Calculated properties

| crystal | symmetry | system | expt. | functional | lattice contribution to the c-axis thermal conductivity at 300 K from Boltzmann transport theory at the r2SCAN level [W/(m K)] |
|---|---|---|---|---|---|
| Cs3Bi2V3O12 | Cc | temperature: 300 | - | r2SCAN | 0.80 |
| Cs3WMoN5 | R3c | temperature: 300 | - | r2SCAN | 0.96 |
| Mo<sub>2</sub>RbO<sub>4</sub> | P1, triclinic | temperature: 300 | - | r2SCAN | 2.44 |
| Sn<sub>2</sub>PtO<sub>6</sub> | P4<sub>2</sub>/mnm, tetragonal | temperature: 300 | - | r2SCAN | 46.34 |
| MoWSrO<sub>7</sub> | P2<sub>1</sub>/c, monoclinic | temperature: 300 | - | r2SCAN | 0.81 |
| Au<sub>2</sub>SbAsTe<sub>2</sub> | Cc, monoclinic | temperature: 300 | - | r2SCAN+rVV10 | 2.96 |
| Sn<sub>2</sub>ZrO<sub>6</sub> | C2/m, monoclinic | temperature: 300 | - | r2SCAN | 12.50 |
| MoCs<sub>2</sub>SiN<sub>4</sub> | F-43m, cubic | temperature: 300 | - | r2SCAN | 7.17 |
| Al6Ge4O15 | R3 | temperature: 300 | - | r2SCAN | 15.61 |
| stannite Cu2ZnSiTe4 | I-42m | temperature: 300 | - | r2SCAN | 7.33 |
| aragonite calcium carbonate | Pnma, orthorhombic | temperature: 300 | thermal conductivity = 2.23 W/(m K) (aragonite, polycrystal, 298 K, average over crystal orientations) | r2SCAN | 2.55 |
| MgAs<sub>2</sub>O<sub>6</sub> | P-31m, trigonal | temperature: 300 | - | r2SCAN | 9.36 |
| pyrochlore yttrium pyrogermanate | Fd-3m, cubic | temperature: 300 | - | r2SCAN | 7.64 |
| VSm<sub>3</sub>O<sub>7</sub> | P2<sub>1</sub>/c, monoclinic | temperature: 300 | - | r2SCAN | 3.29 |
| SnCu<sub>2</sub>BaTe<sub>4</sub> | P3<sub>1</sub>21, trigonal | temperature: 300 | - | r2SCAN+rVV10 | 0.76 |
| MgSi<sub>10</sub>C<sub>10</sub> | P3m1, trigonal | temperature: 300 | - | r2SCAN | 51.15 |